{"compound": "SrC2", "space_group": "P-1", "system": "started as P-1 (form 2)", "method": "PBEsol", "energy relative to the P-1 (form 1) phase [meV atom⁻¹]": -0.010}